Formula  Space group  Functional  Result
GaInZn11  #12  r2SCAN meta-GGA  average Bader charge of Zn -0.01 e; average Bader charge of In 0.25 e; average Bader charge of Ga -0.13 e
GaAu6Ba2Si  #225  r2SCAN meta-GGA  average Bader charge of Ba 1.43 e; average Bader charge of Au -0.76 e; average Bader charge of Ga 0.56 e; average Bader charge of Si 1.15 e
UCaCsBr6  #163  r2SCAN+U  average Bader charge of Cs 0.89 e; average Bader charge of Ca 1.57 e; average Bader charge of U 2.03 e; average Bader charge of Br -0.75 e
HfTl2Br2Cl4  #12  r2SCAN+rVV10  average Bader charge of Tl 0.78 e; average Bader charge of Hf 2.43 e; average Bader charge of Br -0.63 e; average Bader charge of Cl -0.69 e